Y₂PdGe(010) slab (#38), 3.9-Å-thick slab
functional: PBEsol+DMFT
largest screened d-shell local moment in the paramagnetic phase: 0.022 μB
largest instantaneous d-shell magnetic moment: 0.770 μB